Mg5Rh6Bi, (010) film, about 13 Å thick ({110} on the underlying cubic axes), with Cd for the outermost Mg
functional: PBEsol
work function Φ: 4.63 eV

orthorhombic Y-Ir-Ni compound Y$_{2}$IrNi (Amm2), (010) face, 7.7 Å film
functional: MGGAC
work function Φ: 3.29 eV